Q: What does rev-vdW-DF2 with spin-orbit coupling give for a 5-layer stack of BN in Ab Bc Ca Bc Ca stacking (sites lettered from the bottom, anions in capitals) (remark: not checked against measurements)?
A: The avg. ESP at layer 2 atoms minus avg. ESP at layer 1 atoms (bottom-up numbering) is 163.1 mV, the avg. ESP at layer 3 atoms minus avg. ESP at layer 2 atoms (bottom-up numbering) is 137.2 mV, the avg. ESP at layer 4 atoms minus avg. ESP at layer 3 atoms (bottom-up numbering) is -131.9 mV and the avg. ESP at layer 5 atoms minus avg. ESP at layer 4 atoms (bottom-up numbering) is 102.9 mV.

Task: estimate the r2SCAN+rVV10 result for a 5-layer stack of WSe2 in AbA BcB AbA CaC AcA stacking (sites lettered from the bottom, anions in capitals) (remark: not checked against measurements).
Answer: avg. ESP at layer 2 atoms minus avg. ESP at layer 1 atoms (bottom-up numbering) -38.6 mV, Δne transferred upwards from layer 1 to layer 2 1.35 ×10¹² cm⁻², avg. ESP at layer 3 atoms minus avg. ESP at layer 2 atoms (bottom-up numbering) 47.6 mV, Δne transferred upwards from layer 2 to layer 3 -1.46 ×10¹² cm⁻², avg. ESP at layer 4 atoms minus avg. ESP at layer 3 atoms (bottom-up numbering) 47.8 mV and Δne transferred upwards from layer 3 to layer 4 -1.45 ×10¹² cm⁻²

Q: What does HSE06 on r2SCAN+rVV10 geometries give for a 5-layer stack of WS2 in AbA CaC AcA CaC AcA stacking (sites lettered from the bottom, anions in capitals) (remark: not checked against measurements)?
A: The avg. ESP at layer 2 atoms minus avg. ESP at layer 1 atoms (bottom-up numbering) is 54.6 mV, the avg. ESP at layer 3 atoms minus avg. ESP at layer 2 atoms (bottom-up numbering) is 0.0 mV, the avg. ESP at layer 4 atoms minus avg. ESP at layer 3 atoms (bottom-up numbering) is -0.2 mV and the avg. ESP at layer 5 atoms minus avg. ESP at layer 4 atoms (bottom-up numbering) is -6.2 mV.

Q: What does rev-vdW-DF2 with spin-orbit coupling give for a 4-layer stack of InSe in AbbA BccB CbbC BaaB stacking (sites lettered from the bottom, anions in capitals) (remark: not checked against measurements)?
A: The avg. ESP at layer 2 atoms minus avg. ESP at layer 1 atoms (bottom-up numbering) is 9.7 mV, the avg. ESP at layer 3 atoms minus avg. ESP at layer 2 atoms (bottom-up numbering) is 3.4 mV and the avg. ESP at layer 4 atoms minus avg. ESP at layer 3 atoms (bottom-up numbering) is -27.8 mV.

Task: estimate the HSE06 on r2SCAN+rVV10 geometries result for AbA-BcB-CaC-AbA stacked 4-layer MoS2 (sites lettered from the bottom, anions in capitals) (remark: not checked against measurements).
Answer: avg. ESP at layer 2 atoms minus avg. ESP at layer 1 atoms (bottom-up numbering) -43.3 mV, avg. ESP at layer 3 atoms minus avg. ESP at layer 2 atoms (bottom-up numbering) -51.4 mV and avg. ESP at layer 4 atoms minus avg. ESP at layer 3 atoms (bottom-up numbering) -57.1 mV

Task: estimate the LDA result for a stack of α-In2Se3-type Ga2Se3 (fourfold side up), α-In2Se3-type Ga2Se3 (fourfold side down) and α-In2Se3-type Ga2Se3 (fourfold side up) (bottom to top) in AcBbA BcCaB CbAaC stacking (sites lettered from the bottom, anions in capitals) (remark: not checked against measurements).
Answer: avg. ESP at layer 2 atoms minus avg. ESP at layer 1 atoms (bottom-up numbering) -18.3 mV and avg. ESP at layer 3 atoms minus avg. ESP at layer 2 atoms (bottom-up numbering) 63.3 mV

Task: estimate the LDA result for 3-layer MoSe2 with AbA CaC AbA stacking (sites lettered from the bottom, anions in capitals) (remark: not checked against measurements).
Answer: avg. ESP at layer 2 atoms minus avg. ESP at layer 1 atoms (bottom-up numbering) 78.3 mV and avg. ESP at layer 3 atoms minus avg. ESP at layer 2 atoms (bottom-up numbering) -78.3 mV

Task: estimate the rev-vdW-DF2 with spin-orbit coupling result for 3L H-MoTe2 (AbA CaC AbA) (sites lettered from the bottom, anions in capitals) (remark: not checked against measurements).
Answer: avg. ESP at layer 2 atoms minus avg. ESP at layer 1 atoms (bottom-up numbering) 62.2 mV and avg. ESP at layer 3 atoms minus avg. ESP at layer 2 atoms (bottom-up numbering) -62.2 mV

Q: What does LDA give for a stack of α-In2Se3 (fourfold side up), α-In2Se3 (fourfold side down) and α-In2Se3 (fourfold side down) (bottom to top) in AcBbA BaAcB AbBcA stacking (sites lettered from the bottom, anions in capitals) (remark: not checked against measurements; rough, as the gap is nearly or fully closed)?
A: The avg. ESP at layer 2 atoms minus avg. ESP at layer 1 atoms (bottom-up numbering) is 165.7 mV and the avg. ESP at layer 3 atoms minus avg. ESP at layer 2 atoms (bottom-up numbering) is -862.8 mV.